r2SCAN+rVV10 predicts that the band of the in-plane vibration of H bonded to three Mo (mixed with the up-and-down vibration of H bonded to three Mo; the lower in wavenumber of 2 such; one mode per cell) at the reacting site before the step NMe2* + H* → HNMe2 (earlier: HNMe2 dissociates at a bond to H) on clean Mo(110) (1.1 nm² cell) has a weight of the assigned motion in the band of 76 %.
PBEsol on HSE06 geometries gives a strontium–nitrogen defect pair (Sr(Hf)–N(O)) in baddeleyite-type HfO2 (charge +2, spin 1/2, on the O site with 3 Hf at a mean 2.08 Å, about C1 symmetry, nucleus: Hf with 7 O at 2.02 to 2.24 Å and 1 N at 2.56 Å, 2.56 Å from the atom with the most spin) (remark: the isotropic part lacks core polarization) a ¹⁷⁷Hf Fermi contact hyperfine interaction of 18.0 MHz and a ¹⁷⁷Hf anisotropic hyperfine parameter b (A∥ = a + 2b) of 1.06 MHz.
HSE06 predicts that Au on Si's site next to interstitial Na in diamond cubic Si [Fd-3m] (net spin 0 μB at charge 0 and 1 μB at charge -1, in a metastable form at charge 0) (remark: the spin is unsure; a lower electronic state was found; such values missed their lab check) has a Franck–Condon relaxation energy in charge state 0 after a vertical transition from charge state -1 of 0.20 eV, a S (q = 0, from the q = -1 geometry) of 12, an energy of the effective phonon mode at charge 0, 1D configuration coordinate for the 0/-1 transition of 17 meV, a Franck–Condon relaxation energy in charge state -1 after a vertical transition from charge state 0 of 0.11 eV, a S (q = -1, from the q = 0 geometry) of 8.4 and an energy of the effective phonon mode at charge -1, 1D configuration coordinate for the 0/-1 transition of 13 meV.
HSE06 gives Bi on Hf's site in HfSiO4 [I41/amd] (net spin 1 μB at charge 0 and 0 μB at charge -1) (remark: such values missed their lab check) a Franck–Condon relaxation energy in charge state 0 after a vertical transition from charge state -1 of 0.89 eV, a S (q = 0, from the q = -1 geometry) of 15, an energy of the effective phonon mode at charge 0, 1D configuration coordinate for the 0/-1 transition of 50 meV, a Franck–Condon relaxation energy in charge state -1 after a vertical transition from charge state 0 of 0.98 eV, a S (q = -1, from the q = 0 geometry) of 17 and an energy of the effective phonon mode at charge -1, 1D configuration coordinate for the 0/-1 transition of 51 meV.